Calculated properties

According to binary-encounter-Bethe (BEB) theory on Hartree-Fock orbitals with an ωB97M-V threshold, gaseous GaMe(OSiMe3) (name: methyl(trimethylsiloxo)gallium) (remark: not checked against measurements) has a total electron-impact ionization cross section Q_ion(50 eV) of 17.9 Å², a total electron-impact ionization cross section Q_ion(70 eV) of 19.0 Å², a total electron-impact ionization cross section Q_ion(100 eV) of 18.5 Å², a total electron-impact ionization cross section Q_ion(200 eV) of 14.8 Å², a total electron-impact ionization cross section Q_ion(500 eV) of 8.86 Å² and a total electron-impact ionization cross section Q_ion(1000 eV) of 5.45 Å².

At the binary-encounter-Bethe (BEB) theory on Hartree-Fock orbitals with an ωB97M-V threshold level, gaseous CuCp (name: (cyclopentadienyl)copper) (remark: not checked against measurements; Hartree-Fock's electronic state may differ from DFT's) shows a total electron-impact ionization cross section Q_ion(50 eV) of 12.2 Å², a total electron-impact ionization cross section Q_ion(70 eV) of 13.2 Å², a total electron-impact ionization cross section Q_ion(100 eV) of 13.3 Å², a total electron-impact ionization cross section Q_ion(200 eV) of 11.4 Å², a total electron-impact ionization cross section Q_ion(500 eV) of 7.28 Å² and a total electron-impact ionization cross section Q_ion(1000 eV) of 4.61 Å².

At the binary-encounter-Bethe (BEB) theory on Hartree-Fock orbitals with an ωB97M-V threshold level, gaseous B(NH2)2 (name: diamidoboron) (remark: not checked against measurements) shows a total electron-impact ionization cross section Q_ion(50 eV) of 6.70 Å², a total electron-impact ionization cross section Q_ion(70 eV) of 7.10 Å², a total electron-impact ionization cross section Q_ion(100 eV) of 6.93 Å², a total electron-impact ionization cross section Q_ion(200 eV) of 5.53 Å², a total electron-impact ionization cross section Q_ion(500 eV) of 3.26 Å² and a total electron-impact ionization cross section Q_ion(1000 eV) of 1.98 Å².

According to binary-encounter-Bethe (BEB) theory on Hartree-Fock orbitals with an ωB97M-V threshold, gaseous Si(NiPr2) (name: (diisopropylamido)silicon) (remark: not checked against measurements) has a total electron-impact ionization cross section Q_ion(50 eV) of 20.6 Å², a total electron-impact ionization cross section Q_ion(70 eV) of 21.6 Å², a total electron-impact ionization cross section Q_ion(100 eV) of 20.7 Å², a total electron-impact ionization cross section Q_ion(200 eV) of 16.2 Å², a total electron-impact ionization cross section Q_ion(500 eV) of 9.36 Å² and a total electron-impact ionization cross section Q_ion(1000 eV) of 5.64 Å².